DFT results

crystal  space group  system  theory  remark  result
ordered Sn0.5Ge0.5S0.25Se0.75  Pm  ε_biax = +3% in the (001) plane, all other strains zero  r2SCAN+rVV10  -  energy difference ΔE with respect to the unstrained lattice 11.58 meV/atom; mean in-plane stress σ_∥ (positive = tensile) 2.302 GPa
Pt2AgAu  P2/m  (001) biaxial strain, ε = +2%  DFT-PBEsol  doubtful  energy difference ΔE with respect to the unstrained lattice 12.85 meV/atom
BeZn3S4  R3m  +0.8% strain applied along the [1-100] axis  PET-OMat-S (machine-learned potential)  -  energy difference ΔE with respect to the unstrained lattice 0.360 meV/atom; uniaxial tensile stress (negative in compression) 0.778 GPa
Mg3Hf2TiIr3Ga3  Imm2  (001) biaxial strain, ε = +1.2%  vdW-DF2  -  energy difference ΔE with respect to the unstrained lattice 0.359 meV/atom; mean in-plane stress σ_∥ (positive = tensile) 0.322 GPa
B2AsSb  P-4m2  -2.25% strain applied along the [001] axis  DFT (r2SCAN)  -  energy difference ΔE with respect to the unstrained lattice 5.387 meV/atom; uniaxial tensile stress (negative in compression) -4.731 GPa
InB3N4  Cm  (001) biaxial strain, ε = -1%  SevenNet-l3i5 (machine-learned potential)  -  energy difference ΔE with respect to the unstrained lattice 2.184 meV/atom; mean in-plane stress σ_∥ (positive = tensile) -3.798 GPa
TiSiO4  F-43m  ε_biax = +3% in the (001) plane, all other strains zero  DFT (r2SCAN)  -  energy difference ΔE with respect to the unstrained lattice 26.57 meV/atom; mean in-plane stress σ_∥ (positive = tensile) 6.804 GPa
ordered Ga0.5Al0.5BN2  Amm2  (001) biaxial strain, ε = -0.8%  PET-OMAD-S (machine-learned potential)  -  energy difference ΔE with respect to the unstrained lattice 1.549 meV/atom; mean in-plane stress σ_∥ (positive = tensile) -3.834 GPa
SnCl2  C2/m  (100) biaxial strain, ε = +1.2%  DFT (LDA)  -  energy difference ΔE with respect to the unstrained lattice 0.454 meV/atom; mean in-plane stress σ_∥ (positive = tensile) 0.248 GPa
ordered Al0.25Ga0.75P  P3m1  shear strain of +5.4% between the [0001] and [1-100] directions  PET-MAD-S 1.6+D3(BJ) (machine-learned potential)  -  energy difference ΔE with respect to the unstrained lattice 7.639 meV/atom; shearing stress (τ) 2.252 GPa
β-Al2TiO5  Cmcm  (100) biaxial strain, ε = +0.75%  rigid-ion Morse (force field)  doubtful: it relaxed to a cell whose proportions differ from the given one's by over 8%  energy difference ΔE with respect to the unstrained lattice 0.708 meV/atom; mean in-plane stress σ_∥ (positive = tensile) 1.443 GPa
ordered Sc0.75Al0.25N  Pm-3m  -1.5% strain applied along the [001] axis  DFT (r2SCAN)  -  energy difference ΔE with respect to the unstrained lattice 3.053 meV/atom; uniaxial tensile stress (negative in compression) -5.878 GPa
CrIr3  Pm-3m  +2% strain applied along the [111] axis  MACE-MPA-0 (machine-learned potential)  -  energy difference ΔE with respect to the unstrained lattice 10.30 meV/atom; uniaxial tensile stress (negative in compression) 11.52 GPa
SrCaYAgSe4  P2/m  (001) biaxial strain, ε = +0.8%  DFT-PBEsol  -  energy difference ΔE with respect to the unstrained lattice 0.885 meV/atom; mean in-plane stress σ_∥ (positive = tensile) 0.696 GPa
TaWMo4  Cmmm  ε_biax = -3% in the (010) plane, all other strains zero  PET-OMat-S (machine-learned potential)  -  energy difference ΔE with respect to the unstrained lattice 58.11 meV/atom; mean in-plane stress σ_∥ (positive = tensile) -20.70 GPa
tetradymite (Bi2Te2S)  R-3m  -1% strain applied along the [11-20] axis  r2SCAN+rVV10  -  energy difference ΔE with respect to the unstrained lattice 0.631 meV/atom; uniaxial tensile stress (negative in compression) -0.629 GPa
In2Al2N3P  Cm  +1.5% axial strain along [001] at fixed cross-section  DFT (r2SCAN)  -  energy difference ΔE with respect to the unstrained lattice 2.310 meV/atom; uniaxial tensile stress (negative in compression) 3.191 GPa
Li2MgZnN2  R3m  +3% shear strain between [11-20] and [1-100]  PET-MAD-S 1.6+D3(BJ) (machine-learned potential)  -  energy difference ΔE with respect to the unstrained lattice 2.834 meV/atom; shearing stress (τ) 3.091 GPa
B2 CoAl  Pm-3m  shear strain of +3% between the [001] and [110] directions  MEAM (force field)  -  energy difference ΔE with respect to the unstrained lattice 4.585 meV/atom; shearing stress (τ) 4.203 GPa
LaAuO2  R-3m  +1.5% biaxial strain in the (0001) plane  DFT-PBEsol  -  energy difference ΔE with respect to the unstrained lattice 3.877 meV/atom; mean in-plane stress σ_∥ (positive = tensile) 2.323 GPa
KMg4Sb3  R-3m  (0001) biaxial strain, ε = +3%  optB88-vdW  -  energy difference ΔE with respect to the unstrained lattice 12.94 meV/atom; mean in-plane stress σ_∥ (positive = tensile) 2.146 GPa
SnSi5  I-4m2  +3.6% axial strain along [110] at fixed cross-section  PET-OMAD-S (machine-learned potential)  -  energy difference ΔE with respect to the unstrained lattice 10.07 meV/atom; uniaxial tensile stress (negative in compression) 4.016 GPa
zinc-blende CdSe  F-43m  -1.5% biaxial strain in the (111) plane  DFT-PBEsol  -  energy difference ΔE with respect to the unstrained lattice 3.668 meV/atom; mean in-plane stress σ_∥ (positive = tensile) -1.312 GPa
GeC  R-3m  -1.5% biaxial strain in the (0001) plane, other dimensions held  DFT (r2SCAN)  -  energy difference ΔE with respect to the unstrained lattice 8.615 meV/atom; mean in-plane stress σ_∥ (positive = tensile) -7.542 GPa
tetragonal BaO2  I4/mmm  -3% axial strain along [100] at fixed cross-section  DFT (r2SCAN)  -  energy difference ΔE with respect to the unstrained lattice 7.477 meV/atom; uniaxial tensile stress (negative in compression) -4.470 GPa
Ca3WO6  P21/c  ε_biax = +2.4% in the (100) plane, all other strains zero  PET-OMat-S (machine-learned potential)  -  energy difference ΔE with respect to the unstrained lattice 12.69 meV/atom; mean in-plane stress σ_∥ (positive = tensile) 5.978 GPa
B2PSb  P-4m2  shear strain of +3.38% between the [110] and [001] directions  PET-MAD-S 1.6 (machine-learned potential)  -  energy difference ΔE with respect to the unstrained lattice 7.020 meV/atom; shearing stress (τ) 4.510 GPa
GeBi4Te7  P-3m1  -2.4% uniaxial strain along [11-20], other dimensions held  r2SCAN+rVV10  -  energy difference ΔE with respect to the unstrained lattice 4.759 meV/atom; uniaxial tensile stress (negative in compression) -1.947 GPa
ordered Ba0.5Sr0.25Ca0.25O  P2/m  shear strain of +3.6% between the [100] and [010] directions  rigid-ion Morse (force field)  -  energy difference ΔE with respect to the unstrained lattice 2.704 meV/atom; shearing stress (τ) 1.355 GPa
Zr2PtS6  P-3m1  +3% axial strain along [1-100] at fixed cross-section  DFT (LDA)  -  energy difference ΔE with respect to the unstrained lattice 8.931 meV/atom; uniaxial tensile stress (negative in compression) 4.744 GPa
CdSn3Se4  P4/mmm  +1.5% shear strain between [100] and [001]  PET-OMat-S (machine-learned potential)  -  energy difference ΔE with respect to the unstrained lattice 0.248 meV/atom; shearing stress (τ) 0.198 GPa
ordered Ba0.5Sr0.5Te  R-3m  +1.5% strain applied along the [11-20] axis  MACE-MPA-0 (machine-learned potential)  -  energy difference ΔE with respect to the unstrained lattice 1.179 meV/atom; uniaxial tensile stress (negative in compression) 0.616 GPa